formula & symmetry & case & theory & remark & result \\
\hline
a-InGaZnO (In:Ga:Zn = 3:1:2) & - & In atom (bonded to 6 O; 3.99 Å from the defect) at interstitial H (charge -1; as H on metal; nearest metals Zn at 1.6 Å, Zn at 1.8 Å, Zn at 3.0 Å, Zn at 3.6 Å and Ga at 3.7 Å) & r2SCAN meta-GGA & not checked against measurements; a learned potential made the glass; usually not the lowest form at this charge; includes a lasting rearrangement of the glass; without the cell's charged background, about 0.2 eV higher per unit of positive charge; with the core hole its sign may differ & initial-state In 1s binding-energy shift (relative to its element's mean in the defect-free film) -0.14 eV; initial-state In 1s binding-energy shift (relative to the same atom without the defect) -0.03 eV \\
Ge$_4$S$_3$Se & P$\bar{1}$, no. 2 & carbon atom occupying a germanium lattice site (CGe), ordered alloy, Wyckoff 2i, site coordination 2 S + 1 Se, d$_{avg}$ = 2.47 Å & DD-RSH-CAM & a charge may not be stable & lowest stable charge -2 e \\
metathesis reaction TaHF$_4$ + SiH$_4$ → TaH$_2$F$_3$ + SiH$_3$F in the gas phase & - & - & transition-state theory with Eckart tunneling on CCSD(T)//ωB97X-D3(BJ) & not checked against measurements; its basis overbinds saddles with such heavy atoms, so the barrier is probably too low & log10 of the rate constant in cm³ molecule⁻¹ s⁻¹ (100 °C, high-pressure limit) -24.9; log10 of the rate constant in cm³ molecule⁻¹ s⁻¹ (200 °C, high-pressure limit) -22.4; log10 of the rate constant in cm³ molecule⁻¹ s⁻¹ (300 °C, high-pressure limit) -20.8; log10 of the rate constant in cm³ molecule⁻¹ s⁻¹ (400 °C, high-pressure limit) -19.7 \\
C-type O$_3$Y$_2$ & - & interstitial nickel (Ni$_{i}$) diffusion, path: the lowest for long-range travel, charge 0 & HSE06 hybrid DFT & not checked against measurements & migration barrier 1.55 eV; migration volume (positive if pressure raises the barrier) -4.5 Å³; slope of the migration barrier with tensile biaxial strain in the (001) plane (minimum over orientations) 16 meV/%; slope of the migration barrier with tensile biaxial strain in the (001) plane (maximum over orientations) 65 meV/%; slope of the migration barrier with tensile strain under uniaxial stress along [110] (minimum over orientations) -17 meV/%; slope of the migration barrier with tensile strain under uniaxial stress along [110] (maximum over orientations) 56 meV/% \\
substitutional vanadium on the silicon site in the vicinity of the polar-face 4H-SiC/SiO$_2$ interface & - & in 4H-SiC, 1.3 Å from C-face SiO$_2$/4H-SiC(000$\bar{1}$) interface 2, site coordinated by 4 C & r2SCAN meta-GGA & one site in one model & effective correlation energy U (charge 0) 1.12 eV \\
layered hexagonal (held flat) GaN with Zn on 4.17% of the cation sites and Ge on 4.17% of the cation sites & - & stress-free, one quasi-random Ga44Zn2Ge2N48 cell & r²SCAN+rVV10 & - & effective coordination number of Ga 3.5; mean bond length of Ga 1.934 Å; effective coordination number of Zn 3.3; mean bond length of Zn 1.980 Å; effective coordination number of Ge 4.0; mean bond length of Ge 1.908 Å \\
gaseous W(OH)3Cl3 & - & - & ωB97X-D3(BJ) & - & dipole moment 0.56 D \\
anatase TiO$_2$ supercell of 16 formula units with 1 Ti replaced by Bi and 1 H added interstitially & - & cell relaxed to zero stress, most favorable configuration found, in space group Pm & DFT (PBEsol) & not checked against measurements & lowest zone-center optical phonon (49-atom cell, no LO-TO splitting) 55 cm-1; highest zone-center optical phonon (49-atom cell, no LO-TO splitting) 3424 cm-1 \\
AlCTi$_2$ & P6$_3$/mmc, no. 194 & vacancy-assisted lithium migration, replacing aluminum, with an aluminum-site vacancy as its partner & RPBE on r²SCAN geometries & not checked against measurements; a structure wasn't relaxed in its final electronic state & solute-vacancy binding energy (positive if they attract) -0.01 eV \\
zinc-blende-type AlN alloyed with In and La at cation fractions of 8.33% and 8.33%, respectively & - & unstressed, disorder represented by a single Al$_{40}$In$_4$La$_4$N$_{48}$ quasirandom cell & DFT (PBEsol) & the same calculation in HSE06 missed its lab check & calculated band gap (counting any defect levels) 2.16 eV \\
amorphous InGaO_x (In/Ga = 2/1) & - & O atom (bonded to 3 In and 1 Ga at 1.86 to 2.37 Å), quenched sample no. 8, free of defects & r2SCAN meta-GGA & such values missed their lab check; a learned potential made the glass & quadrupole coupling C_Q of ¹⁷O -2.61 MHz; field-gradient asymmetry η 0.62 \\
F-terminated monoclinic HfO$_2$(001) (7.6 bridging F/nm²) & - & C atom (in C5HF6O2; bonded to H and 2 C) of reacted hexafluoroacetylacetone (enol) (split into C5HF6O2 (on Hf) and H (on O)), θ = 0.95 nm⁻² & HSE06 ΔSCF on r²SCAN+rVV10 geometries & not checked against measurements; one of several forms of this termination; the surface is metastable, as it has a lower form; other products may be lower & core-level C 1s binding-energy shift (relative to C bonded to H and 2 C in gaseous Hhfac) -1.10 eV \\